{"formula": "Sc2InAlC", "sg": "P4/mmm", "case": "Zn-on-In substitution (Zn_In), 12.5% Zn doping", "xc": "r2SCAN+rVV10", "density of electronic states g(E) within roughly 0.4 eV on either side of the Fermi level [states/eV per atom]": 0.257}
{"formula": "CoAg", "sg": "P-3m1", "xc": "HSEsol", "density of electronic states g(E) within roughly 0.4 eV on either side of the Fermi level [states/eV per atom]": 0.326, "spin polarisation of the electronic states near the Fermi level [%]": -30.68, "highest spin magnetic moment among all atomic sites [μ_B]": 2.244}
{"formula": "La2Rh3Ge", "sg": "R-3m", "case": "As-on-Ge substitution (As_Ge), sublattice concentration 1/4", "xc": "HSE06", "density of electronic states g(E) within roughly 0.4 eV on either side of the Fermi level [states/eV per atom]": 0.397}
{"formula": "ScRh2Ni", "sg": "P4/mmm", "case": "Cu substituting for Ni, 1 in 8", "xc": "r2SCAN", "density of electronic states g(E) within roughly 0.4 eV on either side of the Fermi level [states/eV per atom]": 0.990}
{"formula": "NbW3Se5Te3", "sg": "P1", "case": "S substituting for Se (site 5 of 5), 1 in 10", "xc": "optB88-vdW", "density of electronic states g(E) within roughly 0.4 eV on either side of the Fermi level [states/eV per atom]": 0.436}
{"formula": "ordered PtS0.25Se1.5Te0.25", "sg": "Cm", "case": "neutral Pt vacancy (V_Pt) (site 3 of 4), cell size N_atoms = 24", "xc": "HISS", "remark": "doubtful: a missing or small moment may come from starting with too little spin, or none", "density of electronic states g(E) within roughly 0.4 eV on either side of the Fermi level [states/eV per atom]": 0.374}
{"formula": "LaAuGa2", "sg": "Cmcm", "xc": "rev-vdW-DF2", "density of electronic states g(E) within roughly 0.4 eV on either side of the Fermi level [states/eV per atom]": 0.376}
{"formula": "tricobalt nitride", "sg": "P6_322", "xc": "HISS", "remark": "doubtful: the cell isn't fully relaxed", "density of electronic states g(E) within roughly 0.4 eV on either side of the Fermi level [states/eV per atom]": 0.156, "spin polarisation of the electronic states near the Fermi level [%]": -85.68, "highest spin magnetic moment among all atomic sites [μ_B]": 1.989}
{"formula": "Pd2CuIn", "sg": "P4/mmm", "xc": "PBEsol", "density of electronic states g(E) within roughly 0.4 eV on either side of the Fermi level [states/eV per atom]": 0.247}
{"formula": "Ti6Rh7Al16", "sg": "Fm-3m", "case": "Ge-on-Al substitution (Ge_Al) (9-fold site), sublattice concentration 1/16", "xc": "MS1", "density of electronic states g(E) within roughly 0.4 eV on either side of the Fermi level [states/eV per atom]": 0.480}
{"formula": "V6MoFe", "sg": "P4/mmm", "case": "neutral Mo vacancy, 32-atom cell", "xc": "WC", "density of electronic states g(E) within roughly 0.4 eV on either side of the Fermi level [states/eV per atom]": 1.142}
{"formula": "Pb2TiNbO6", "sg": "Fm-3m", "case": "In substituting for Pb, 1 in 8", "xc": "SCAN+rVV10", "remark": "doubtful", "density of electronic states g(E) within roughly 0.4 eV on either side of the Fermi level [states/eV per atom]": 0.214}